DFT results

Pca2₁ HfO2 with Y on 3.12% and P on 3.12% of the cation sites, σ = 0, one Hf30YPO64 SQS supercell, coherent polarization reversal with polar/spacer layer exchange / r2SCAN+rVV10 (remark: not checked against measurements) / energy of the switched state relative to the initial state, with the dopant sites unchanged 4.8 meV per formula unit / half the switched polarization along c 44.0 μC/cm2
polar orthorhombic (Pca21) Hf0.75Zr0.25O2 with Ca on 3.12% of the cation sites and compensating vacancies on 1.56% of the O sites, stress-free, one quasi-random Hf23Zr8CaO63 cell, uniform polarization reversal with the polar and spacer layers swapping roles / LDA (remark: not checked against measurements) / energy of the switched state relative to the initial state, with the dopant sites unchanged 20.8 meV per formula unit / half the switched polarization along c 52.3 μC/cm2
polar orthorhombic (Pca21) HfO2 with Ti on 12.5% of the cation sites, Hf28Ti4O64 SQS (one configuration), (001) film strained biaxially by +2%, collective polarization reversal, o-t-o path / GGA-PBEsol (remark: not checked against measurements; the tetragonal structure is distorted) / energy of the switched state relative to the initial state, with the dopant sites unchanged 5.0 meV per formula unit / half the switched polarization along c 41.6 μC/cm2
polar orthorhombic (Pca21) HfO2 with Er on 6.25% of the cation sites and compensating vacancies on 1.56% of the O sites, (111) film at +2% biaxial strain, one quasi-random Hf30Er2O63 cell, uniform polarization reversal with the polar and spacer layers swapping roles / r2SCAN+rVV10 (remark: not checked against measurements) / energy of the switched state relative to the initial state, with the dopant sites unchanged 8.9 meV per formula unit / half the switched polarization along c 43.1 μC/cm2 / out-of-plane spontaneous polarization 24.5 μC/cm2